Task: estimate the GGA-PBE result for GaAlSeS2 (space group Cm) (remark: doubtful: it includes the strain energy of another functional's geometry).
Answer: ΔE_mix vs. Cm GaAlS3 and Cm GaAlSe3 4.547 meV atom⁻¹